Calculated properties

PBEsol gives Al1 Cu1 (P6̄m2) a density of states within about 0.2 eV of the Fermi level of 0.236 states/eV per atom and a mean Fermi velocity of 8.507 10⁵ m/s. PBE gives a two-dimensional (2D) nanosheet of Mo1 Re1 S2 Te2 (+2.4% uniaxial strain along a shortest lattice vector) a density of states within about 0.2 eV of the Fermi level of 0.579 states/eV per atom. PW91 predicts that Al5 Ta3 (Pmmm) has a density of states within about 0.2 eV of the Fermi level of 0.508 states/eV per atom. LDA (VWN) gives Ag1 In1 (C2/m) (+3% biaxial strain in the (001) plane) a density of states within about 0.2 eV of the Fermi level of 0.338 states/eV per atom and a mean Fermi velocity of 11.74 10⁵ m/s. PBE+D3(BJ) gives As1 Cu1 Zn1 (F4̄3m) (-1% biaxial strain in the (001) plane) a density of states within about 0.2 eV of the Fermi level of 0.112 states/eV per atom. LAK predicts that B1 titanium carbide has a density of states within about 0.2 eV of the Fermi level of 0.120 states/eV per atom. PBEsol gives Co3 Ge4 Ni1 (R3) (+0.8% biaxial strain in the (0001) plane) (remark: doubtful: the k-mesh, or the interpolation on it, may be too coarse) a density of states within about 0.2 eV of the Fermi level of 0.440 states/eV per atom. LDA predicts that Ni4AgCuSn2 (R-3m) (+2.4% uniaxial strain along [1-100]) has a density of states within about 0.2 eV of the Fermi level of 0.589 states/eV per atom. PBE predicts that CdMnTe2 (P4/mmm) (on the lattice of CdZnTe2) has a density of states within about 0.2 eV of the Fermi level of 0.242 states/eV per atom, a mean Fermi velocity of 5.735 10⁵ m/s, a spin polarisation near the Fermi level of 68.13 % and a largest spin moment on one atom of 4.514 μB. PBEsol gives Ge1 Mo1 Ni1 (I4mm) (on the lattice of MoGeSi) a density of states within about 0.2 eV of the Fermi level of 1.086 states/eV per atom and a mean Fermi velocity of 2.872 10⁵ m/s. PBE predicts that Au1 Cs2 I6 Lu1 (P4/mmm) (remark: doubtful: the k-mesh, or the interpolation on it, may be too coarse) has a density of states within about 0.2 eV of the Fermi level of 0.068 states/eV per atom. PBE predicts that BaSi (Cmcm) (-3% biaxial strain in the (001) plane) (remark: doubtful) has a density of states within about 0.2 eV of the Fermi level of 0.225 states/eV per atom and a mean Fermi velocity of 2.752 10⁵ m/s.